Crystal; Symmetry; Theory; Calculated energy band gap [eV]
YHf7S12; C2/m; r2SCAN; 0.00
TiGe2O6; Pmn21; r2SCAN; 2.12